DFT results

r²SCAN run on La2Ir (R-3m) finished: mass density = 7.89 g/cm^3, energy relative to competing phases = -19 meV/atom, cohesive energy = 5.68 eV/atom, electronic DOS g(EF) = 0.93 per eV per atom
r2SCAN+rVV10 run on Rb4Tl2PbHg8CdS16 (P1) finished: magnetic moment per atom = 0.0 μ_B/atom
r2SCAN+rVV10 run on Cs2CuVS4 (Fddd) finished: V/N = 29 Å³/atom
DD-RSH-CAM with spin-orbit coupling run on SrLaAlTiO6 (R3) finished: computed Eg = 5.8 eV
r²SCAN run on SrCuBeGaSe4 (P31) finished: K0 = 55 GPa
r²SCAN run on HfWC2 (0 0 1) (I41/amd) finished: surface formation energy = 1.4 J/m^2
r2SCAN+rVV10 run on HfSn2 (Fddd) finished: V/N = 22 Å³/atom
r²SCAN run on SbSi6N7 (10-10) (P31c) finished: semilocal ionization energy = 5.46 eV, semilocal EA = 2.51 eV
r²SCAN run on magnesium hafnate (MgHfO3) (R-3) finished: magnetic moment per atom = 0.0 μ_B/atom
r²SCAN run on La3Ni2Cu9 (Immm) finished: magnetic moment per atom = 0.0 μ_B/atom
r²SCAN run on Zn7Sn(SH)8Cl8 (0 1 1) (P1) (remark: perhaps lowered by a distortion) finished: surface formation energy = 0.2 J/m^2
r2SCAN, with faces that a learned potential relaxed and DFT didn't run on δ-LiV2O5 (Cmcm) finished: energy of formation of a 5 nm nanocrystal based on surface slabs optimised with an ML potential instead of DFT = -2.485 eV/atom